elementary step CCHCHCCHO* + * → CCHCHC* + HCO* on Ir(111)
functional: non-spin-polarized r2SCAN+rVV10//rev-vdW-DF2 in VASP
remark: the same calculation in rev-vdW-DF2 missed its lab check; these minima needn't be the lowest
forward energy barrier measured from the nearest reactant-side minimum along the reaction path: 0.596 eV
reverse Ea from the product-side minimum next to the TS: 0.853 eV

reaction Ru(chd)* + O* → Ru(cyclo[CH2CHCHCHCHCH])* + OH* on Ru(10-15), chd: 1,3-cyclohexadiene
functional: non-spin-polarized r2SCAN+rVV10//rev-vdW-DF2
remark: the same calculation in rev-vdW-DF2 missed its lab check; these minima needn't be the lowest
forward energy barrier measured from the nearest reactant-side minimum along the reaction path: 0.648 eV
reverse Ea from the product-side minimum next to the TS: 0.321 eV

reaction CN* → C* + N* on CoSi(100)
functional: non-spin-polarized r2SCAN+rVV10//rev-vdW-DF2
remark: the same calculation in rev-vdW-DF2 missed its lab check; these minima needn't be the lowest
forward energy barrier measured from the nearest reactant-side minimum along the reaction path: 2.108 eV
reverse Ea from the product-side minimum next to the TS: 0.581 eV

loss of one H atom from adsorbed CHC to the Cu(111) surface, leaving C2* and H*
functional: non-spin-polarized r2SCAN+rVV10//rev-vdW-DF2
remark: the same calculation in rev-vdW-DF2 missed its lab check; these minima needn't be the lowest
forward energy barrier measured from the nearest reactant-side minimum along the reaction path: 1.392 eV
reverse Ea from the product-side minimum next to the TS: 0.846 eV

elementary step CHCC* + * → CH* + C2* on W(110)
functional: non-spin-polarized r2SCAN+rVV10//rev-vdW-DF2
remark: the same calculation in rev-vdW-DF2 missed its lab check; these minima needn't be the lowest
forward energy barrier measured from the nearest reactant-side minimum along the reaction path: 0.337 eV
reverse Ea from the product-side minimum next to the TS: 1.132 eV

reaction SiHN(C(CH3)(NCH3))(CH3)* → SiN(C(CH3)(NCH3))(CH3)* + H* on ScSi(010)
functional: non-spin-polarized r2SCAN+rVV10//rev-vdW-DF2 in VASP
remark: the same calculation in rev-vdW-DF2 missed its lab check; these minima needn't be the lowest
forward energy barrier measured from the nearest reactant-side minimum along the reaction path: 0.380 eV
reverse Ea from the product-side minimum next to the TS: 0.670 eV

BO* dissociation to B* and O* on the Mo(321) surface
functional: non-spin-polarized r2SCAN+rVV10//rev-vdW-DF2 in VASP
remark: the same calculation in rev-vdW-DF2 missed its lab check; these minima needn't be the lowest
forward energy barrier measured from the nearest reactant-side minimum along the reaction path: 0.888 eV
reverse Ea from the product-side minimum next to the TS: 0.452 eV

reaction AlH(CH3)2Cl* + Rh(CO)2* → Al(CH3)2Cl* + RhH(CO)2* on RhAl(110)
functional: non-spin-polarized r2SCAN+rVV10//rev-vdW-DF2
remark: the same calculation in rev-vdW-DF2 missed its lab check; these minima needn't be the lowest
forward energy barrier measured from the nearest reactant-side minimum along the reaction path: 0.599 eV
reverse Ea from the product-side minimum next to the TS: 0.591 eV

reaction Ta(NH)Br2* → TaNBr2* + H* on ε-TaN(10-11)
functional: non-spin-polarized r2SCAN+rVV10//rev-vdW-DF2
remark: the same calculation in rev-vdW-DF2 missed its lab check; these minima needn't be the lowest
forward energy barrier measured from the nearest reactant-side minimum along the reaction path: 1.065 eV
reverse Ea from the product-side minimum next to the TS: 1.008 eV

reaction C2* → 2 C* on CoAl(110)
functional: non-spin-polarized r2SCAN+rVV10//rev-vdW-DF2
remark: the same calculation in rev-vdW-DF2 missed its lab check; these minima needn't be the lowest
forward energy barrier measured from the nearest reactant-side minimum along the reaction path: 0.775 eV
reverse Ea from the product-side minimum next to the TS: 0.562 eV

the reaction SiICH2CHCH2* → SiCH2CHCH2* + I* on CoSi2(111)
functional: non-spin-polarized r2SCAN+rVV10//rev-vdW-DF2 in VASP
remark: the same calculation in rev-vdW-DF2 missed its lab check; these minima needn't be the lowest
forward energy barrier measured from the nearest reactant-side minimum along the reaction path: 0.143 eV
reverse Ea from the product-side minimum next to the TS: 0.032 eV

reaction cyclo[CCHCHCHCH]* → CHCHCHCHC* on C54-TiSi2(111)
functional: non-spin-polarized r2SCAN+rVV10//rev-vdW-DF2
remark: the same calculation in rev-vdW-DF2 missed its lab check; these minima needn't be the lowest
forward energy barrier measured from the nearest reactant-side minimum along the reaction path: 1.134 eV
reverse Ea from the product-side minimum next to the TS: 0.505 eV

the reaction H2O* + O* → 2 OH* on IrAl(110)
functional: non-spin-polarized r2SCAN+rVV10//rev-vdW-DF2 in VASP
remark: the same calculation in rev-vdW-DF2 missed its lab check; these minima needn't be the lowest
forward energy barrier measured from the nearest reactant-side minimum along the reaction path: 0.093 eV
reverse Ea from the product-side minimum next to the TS: 0.213 eV

the reaction SiHBr* → SiH* + Br* on tetragonal MoSi2(112)
functional: non-spin-polarized r2SCAN+rVV10//rev-vdW-DF2 in VASP
remark: the same calculation in rev-vdW-DF2 missed its lab check; these minima needn't be the lowest
forward energy barrier measured from the nearest reactant-side minimum along the reaction path: 0.089 eV
reverse Ea from the product-side minimum next to the TS: 0.648 eV

reaction CH3OH* → CH3* + OH* on δ-Ni2Si(100)
functional: non-spin-polarized r2SCAN+rVV10//rev-vdW-DF2
remark: the same calculation in rev-vdW-DF2 missed its lab check; these minima needn't be the lowest
forward energy barrier measured from the nearest reactant-side minimum along the reaction path: 1.395 eV
reverse Ea from the product-side minimum next to the TS: 1.056 eV

reaction cyclo[CCCHCHCH]* → cyclo[CCCCHCH]* + H* on RuAl(100)
functional: non-spin-polarized r2SCAN+rVV10//rev-vdW-DF2
remark: the same calculation in rev-vdW-DF2 missed its lab check; these minima needn't be the lowest
forward energy barrier measured from the nearest reactant-side minimum along the reaction path: 1.474 eV
reverse Ea from the product-side minimum next to the TS: 0.519 eV